Simulation summary

Si vacancy near the interface of a HfO₂/SiO₂ stack on Si(110), 6.5 Å into the Si from interface 4, the lower (110) face of Si against SiO2, at a site bonded to 4 Si by HSE06 hybrid DFT (remark: one site in one model; a nearby site is lower; a lower state of another sort isn't counted; this method missed its lab check) -> vertical level above valence band of Si (charge 0 to -1) 0.95 eV, relaxation energy after the vertical transition (charge 0 to -1) 0.24 eV, vertical level above valence band of Si (charge -1 to 0) 0.50 eV, relaxation energy after the vertical transition (charge -1 to 0) 0.20 eV, mass-weighted displacement ΔQ between the charge states (0/-1) 3.9 amu^½ Å
Si vacancy near the SiO₂/Si(111) interface, 1.9 Å into Si from interface 1, 4-fold Si-coordinated site by HSE06 hybrid DFT (remark: one site in one model; a metastable level; a nearby site is lower; a lower state of another sort isn't counted; this method missed its lab check; includes rebonding) -> vertical level above valence band of Si (charge 0 to -1) 1.38 eV, relaxation energy after the vertical transition (charge 0 to -1) 0.32 eV, vertical level above valence band of Si (charge -1 to 0) 0.51 eV, relaxation energy after the vertical transition (charge -1 to 0) 0.56 eV, mass-weighted displacement ΔQ between the charge states (0/-1) 6.8 amu^½ Å
a Si vacancy near the interface of Si3N4 on Si(001), 2.5 Å into the Si from interface 1, at a site bonded to 4 Si by HSE06 hybrid DFT (remark: one site in one model; includes a wider rearrangement of the stack; the carrier is trapped on other atoms nearby; its rebonding leaves an atom further out short of a bond; not converged with the cell's size; this method missed its lab check) -> vertical level above valence band of Si (charge +1 to 0) 0.77 eV, relaxation energy after the vertical transition (charge +1 to 0) 0.34 eV, mass-weighted displacement ΔQ between the charge states (+1/0) 2.8 amu^½ Å
substitutional W on the Si site near the Si(001) surface covered with Si₄O₅N₂, 1.4 Å deep in the a-Si₄O₅N₂ layer measured from interface 2, bonded to 1 N and 3 O by HSE06 hybrid DFT (remark: one site in one model; one charge is only metastable; includes a wider rearrangement of the stack; this method missed its lab check; includes rebonding) -> vertical level above valence band of Si (charge +2 to +1) 0.09 eV, relaxation energy after the vertical transition (charge +2 to +1) 0.74 eV, mass-weighted displacement ΔQ between the charge states (+2/+1) 11.7 amu^½ Å